Computed values

- rhombohedral CaMg3Te4 (space group R-3m): r2SCAN+rVV10 (remark: the crystal is unstable) energy to give off solid Te 1.96 eV per Te atom
- trigonal K3CaY3Te7 (space group P3m1): DFT (r2SCAN) (remark: the crystal is unstable) energy to give off solid Te 3.12 eV per Te atom
- rhombohedral K2CaY2Te5 (space group R3m): r2SCAN+rVV10 (remark: the crystal is unstable) energy to give off solid Te 3.10 eV per Te atom